First-principles data

Formula, System, Theory, Remark, Result
TiCl4* + AlH3* ⟶ AlH3Cl* + TiCl3* step at the Al-terminated γ-TiAl (110) slab, -, rev-vdW-DF2, this method puts whole depositions too far uphill; a bond is so stretched that an adsorbate may be little more than its pieces, ΔE_rxn (species adsorbed separately) -0.12 eV
surface reaction CH3OH(ads) → CH3O(ads) + H(ads) on Cp-covered Mo(110) (2.3 Cp nm⁻²), supercell area of 1.75 nm², RPBE//rev-vdW-DF2, not checked against measurements, ΔE_rxn (species adsorbed separately) -1.26 eV
"H transfer from adsorbed NH3 to the surface, leaving adsorbed NH2, on Ir(111) already bearing 1.9 MeCp ligands per square nanometer", supercell area of 1.61 nm², RPBE//rev-vdW-DF2, not checked against measurements, ΔE_rxn (species adsorbed separately) 0.33 eV
amorphous Si3N4 with 4.3 NH2 and 4.3 NH per nm², "reaction [C5H7O2]* + Ru(tmm)(CO)3 → [C5H7O2]Ru(tmm)(CO)2* + CO (Ru(tmm)(CO)3 = tricarbonyl(trimethylenemethane)ruthenium) at a full inhibitor layer of acetylacetone (enol) (bound by Hacac + NH2* → C5H7O2* + NH3; 3.4 per nm²), less one molecule per cell,, 1.16 nm² cell", r2SCAN+rVV10, not checked against measurements; its edge-sharing tetrahedra may be unusually reactive; one patch of a glass that a learned potential made; the slab has a lower form, energy of the adsorbed products relative to the separated reactants 0.50 eV; reaction energy from the separated reactants to the separated products 0.69 eV